HfO2: monoclinic HfO2 with 1 O and 1 H added, in charge state +1, structure a82e6a
functional: r²SCAN
energy from the start: -0.42 eV

AlN: AlN with 1 C and 3 O added, and 1 Al and 2 N removed, in charge state −1, structure d1e511
functional: PBEsol
energy from the start: -2.61 eV

Si: silicon with 2 C and 2 O added, structure 16d729
functional: PBEsol
energy from the start: -2.57 eV

BN: monolayer hexagonal BN with 3 C added and 1 N removed, structure 1a25be
functional: PBEsol
energy from the start: -0.33 eV